amorphous In-Ga-Zn oxide (In:Ga:Zn = 2:1:3), In atom (bonded to 5 O; to 6 O without the defect; 2.43 Å from the defect) at an O vacancy (charge 0; the missing O was bonded to 2 In, 1 Ga and 1 Zn; nearest metals In at 2.3 Å, In at 2.4 Å, Zn at 2.5 Å, Ga at 3.0 Å and Zn at 3.2 Å); LAK on r²SCAN geometries (remark: such values missed their lab check, which had only other elements; a learned potential made the glass); ¹¹⁵In C_Q 292 MHz